Calculated properties

Within r2SCAN, Cu substituting for Al at the Σ5 (310)[001] symmetric tilt grain boundary in CsCl-type RhAl (substituting for Al 1.9 Å from the boundary plane, one solute atom per 0.84 nm²) (remark: not checked against measurements) is found to have an energy change on moving the solute from a substitutional site in bulk RhAl to the segregation site of 0.45 eV.